Calculated properties

| Compound | Symmetry | Theory | Minimum over directions of the r2SCAN phonon-limited resistivity ρ at 300 K [μΩ-cm] |
|---|---|---|---|
| ScTi2B4C | R-3m | r²SCAN | 11.00 |